Computed values

compound & system & functional & remark & result \\
\hline
Si(100)-(2×1), with one H on each dimer atom & surface Si atom (bonded to 3 Si, and to B of the adsorbate; level with the adsorbate-free surface's top heavy atom) beside the adsorbed product of the step Si-H* + BCl3 → Si-BCl2* + HCl, coverage 0.85 per nm² & r²SCAN ΔSCF on r²SCAN+rVV10 geometries & its lab check passed, but had no case like this; the product may have lower forms & Si 2p3/2 XPS peak position on a binding-energy scale zeroed at the adsorbate-free surface's vacuum level and calibrated with one measured line 103.91 eV; Si 2p3/2 chemical shift referenced to the substrate's own Si 2p3/2 line 0.06 eV; Si 2p3/2 CLS in the initial-state approximation, relative to the substrate peak -0.13 eV; final-state contribution to the Si 2p3/2 core-level shift relative to the substrate peak 0.19 eV \\
pristine C54 TiSi$_2$(001) & surface Si atom (bonded to 4 Ti and 2 Si, and to Al of the adsorbate; 0.1 Å below the adsorbate-free surface's top heavy atom) beside intact adsorbed AlMe2Cl, areal coverage of 0.64 per square nanometer & RPBE ΔSCF on r²SCAN+rVV10 geometries & its lab check passed, but had no case like this; the thin slab distorts; the surface is metastable, as it has a lower form; at best metastable, as a reacted form is lower & Si 2p3/2 core-level binding energy (CLBE, Fermi-level reference, aligned to one measured peak) 99.01 eV; Si 2p3/2 chemical shift referenced to the substrate's own Si 2p3/2 line -0.06 eV \\
bare Pnma-NiSi(010) (shortest cell edge along b) & surface Si atom (bonded to 4 Ni and Si, and to Mo of the adsorbate; 0.2 Å below the adsorbate-free surface's top heavy atom) beside reacted MoCl5 (split into Cl4Mo (on Ni and Si) and Cl (on Si)), areal coverage of 0.89 per square nanometer & PBEsol ΔSCF on r²SCAN+rVV10 geometries & its lab check passed, but had no case like this; the thin slab distorts; the surface is metastable, as it has a lower form; other products may be lower & Si 2p3/2 core-level binding energy (CLBE, Fermi-level reference, aligned to one measured peak) 99.16 eV; Si 2p3/2 chemical shift referenced to the substrate's own Si 2p3/2 line -0.61 eV \\
dehydrated a-SiO$_2$ surface carrying free OH groups (1.4 per nm²) alongside strained, exposed Si atoms & surface Si atom (bonded to 4 O, and to S of the adsorbate; 1.5 Å below the adsorbate-free surface's top heavy atom) beside intact adsorbed H2S, areal coverage of 0.69 per square nanometer & PBEsol ΔSCF on r²SCAN+rVV10 geometries & its lab check passed, but had no case like this; one small patch, and a learned potential made the glass; the surface is metastable, as it has a lower form & Si 2p3/2 XPS peak position on a binding-energy scale zeroed at the adsorbate-free surface's vacuum level and calibrated with one measured line 109.24 eV; Si 2p3/2 chemical shift referenced to the substrate's own Si 2p3/2 line 0.67 eV \\
bare (0001) β-Si$_3$N$_4$ & Si atom (bonded to 4 H) of intact adsorbed SiH4, areal coverage of 0.67 per square nanometer & HSE06 ΔSCF on r²SCAN+rVV10 geometries & its lab check passed, but had no case like this; the surface is metastable, as it has a lower form; at best metastable, as a reacted form is lower & Si 2p3/2 XPS peak position on a binding-energy scale zeroed at the adsorbate-free surface's vacuum level and calibrated with one measured line 106.89 eV; Si 2p3/2 chemical shift referenced to the substrate's own Si 2p3/2 line 0.08 eV \\
adsorbate-free (111) surface of CoSi$_2$ with Si/Co/Si as its top three atomic layers & surface Si atom (bonded to 3 Co, and to O of the adsorbate; level with the adsorbate-free surface's top heavy atom) beside intact adsorbed NO, areal coverage of 0.91 per square nanometer & r²SCAN ΔSCF on r²SCAN+rVV10 geometries & its lab check passed, but had no case like this & Si 2p3/2 core-level binding energy (CLBE, Fermi-level reference, aligned to one measured peak) 99.48 eV; Si 2p3/2 chemical shift referenced to the substrate's own Si 2p3/2 line 0.09 eV; Si 2p3/2 CLS in the initial-state approximation, relative to the substrate peak 0.16 eV; final-state contribution to the Si 2p3/2 core-level shift relative to the substrate peak -0.07 eV \\